First-principles data

AgCu2AlSe4 [I-42m] / DFT (r2SCAN) / real part ε1 of the complex permittivity for 633 nm light 0.20 / imaginary part of the relative permittivity at 633 nm 0.76